Q: What does LAK give for delta-Ni5Ga3 (a < b setting) (remark: not checked against measurements)?
A: The areal ballistic conductance for transport normal to the (111) plane is 0.574 ×10¹⁵ S/m² and the mean ballistic G/A, averaged over all planes is 0.568 ×10¹⁵ S/m².

Q: What does LAK give for the Pt-Cu-Al compound Pt2CuAl [P4/mmm] (r²SCAN geometry)?
A: The areal ballistic conductance for transport normal to the (001) plane is 0.433 ×10¹⁵ S/m², the areal ballistic conductance for transport normal to the (100) plane is 0.343 ×10¹⁵ S/m², the areal ballistic conductance for transport normal to the (110) plane is 0.333 ×10¹⁵ S/m², the areal ballistic conductance for transport normal to the (101) plane is 0.408 ×10¹⁵ S/m² and the areal ballistic conductance for transport normal to the (111) plane is 0.385 ×10¹⁵ S/m².

Task: estimate the r2SCAN+SOC result for the hafnium silicide Hf2Si [I4/mcm] (r²SCAN geometry).
Answer: areal ballistic conductance for transport normal to the (001) plane 0.491 ×10¹⁵ S/m², areal ballistic conductance for transport normal to the (100) plane 0.269 ×10¹⁵ S/m², areal ballistic conductance for transport normal to the (110) plane 0.265 ×10¹⁵ S/m², areal ballistic conductance for transport normal to the (101) plane 0.434 ×10¹⁵ S/m² and areal ballistic conductance for transport normal to the (111) plane 0.397 ×10¹⁵ S/m²

Task: estimate the r²SCAN result for the Sc-Ni-Ga compound ScNiGa2 [Cmcm] (at the r2SCAN equilibrium geometry, lattice constants ordered a < c < b).
Answer: areal ballistic conductance for transport normal to the (111) plane 0.538 ×10¹⁵ S/m²

Task: estimate the HSE06 result for MoGe2 [Pnma] (r2SCAN structure, axes b < a < c) (remark: its Fermi surface is small, so slight doping could change this greatly).
Answer: areal ballistic conductance for transport normal to the (001) plane 0.0399 ×10¹⁵ S/m², areal ballistic conductance for transport normal to the (100) plane 0.0447 ×10¹⁵ S/m², areal ballistic conductance for transport normal to the (010) plane 0.0403 ×10¹⁵ S/m², areal ballistic conductance for transport normal to the (110) plane 0.0414 ×10¹⁵ S/m², areal ballistic conductance for transport normal to the (101) plane 0.0443 ×10¹⁵ S/m² and areal ballistic conductance for transport normal to the (011) plane 0.0409 ×10¹⁵ S/m²

Task: estimate the r²SCAN result for B2 LuIr [Pm-3m] (r2SCAN structure).
Answer: areal ballistic conductance for transport normal to the (001) plane 0.334 ×10¹⁵ S/m², areal ballistic conductance for transport normal to the (110) plane 0.385 ×10¹⁵ S/m² and areal ballistic conductance for transport normal to the (111) plane 0.411 ×10¹⁵ S/m²

Q: What does r2SCAN+SOC give for the Sr-Au-Al compound SrAu3Al2 [Pnma] (r2SCAN-relaxed structure, b < c < a)?
A: The areal ballistic conductance for transport normal to the (111) plane is 0.285 ×10¹⁵ S/m².

Task: estimate the GGA-PBEsol result for Ni2TaGa [Fm-3m] (r2SCAN structure) (remark: the lattice has imaginary phonons at 295 K in one or more functionals).
Answer: areal ballistic conductance for transport normal to the (001) plane 0.585 ×10¹⁵ S/m², areal ballistic conductance for transport normal to the (110) plane 0.608 ×10¹⁵ S/m² and areal ballistic conductance for transport normal to the (111) plane 0.634 ×10¹⁵ S/m²